## RuSi (space group Pm$\bar{3}$m, No. 221), substrate-free layer, 1.44 nm thick, parallel to the (110) plane, 7-monolayer film, J ∥ [001], 300 K
r²SCAN results
remark: not checked against measurements
ballistic conductance normalised to width: 12.6 G₀/nm
specific ballistic conductance G$_{b}$/A: 0.679 ×10¹⁵ S/m²
per-area ballistic conductance ratio (G/A)/(G/A)_bulk: 1.57
σ/σ$_{bulk}$ (same constant τ): 1.12